DFT results

According to optB88-vdW//r2SCAN+rVV10, the reaction MoCl5 → MoCl4* + Cl* at a full inhibitor layer of benzotriazole (bound by benzotriazole → C6H5N3*; 2.0 per nm²) on bare Mo(110) (1.54 nm² cell) (remark: not checked against measurements; the inhibitors move aside, over an unknown barrier) has an adsorbed-product state energy with respect to the isolated reactants of -4.55 eV. At the optB88-vdW//r2SCAN+rVV10 level, the reaction RuO4 → RuO3* + O* at a full inhibitor layer of trimethoxy(propyl)silane (bound by Si(nPr)(OMe)3 → SiC6H15O3* + ½ H2; 1.9 per nm²) on bare Ru(0001) slab (1.57 nm² cell) (remark: not checked against measurements; its electronic state is in doubt) shows an adsorbed-product state energy with respect to the isolated reactants of -4.29 eV.